Simulation summary

crystal; symmetry; system; functional; remark; principal ²⁷Al hyperfine value (smallest in size) [MHz]; principal ²⁷Al hyperfine value (middle in size) [MHz]; principal ²⁷Al hyperfine value (largest in size) [MHz]
α-Al2O3; R-3c; vacancy of Al, charge 0, spin 3/2, about C3 symmetry, nucleus: Al with 6 O at 1.85 to 1.97 Å, 4.0 Å from the atom with the most spin, mean of 3 alike; DFT-HSE06; "the ground state is unsure; the isotropic part lacks core polarization"; 0.81; 0.91; 2.84
wurtzite AlN; P63mc; vacancy of Al next to a vacancy of N, charge +1, spin 1/2, about C1 symmetry, nucleus: Al with 4 N at 1.87 to 1.90 Å, 1.87 Å from the atom with the most spin; DFT-HSE06; the isotropic part lacks core polarization; -26.4; -29.0; -29.5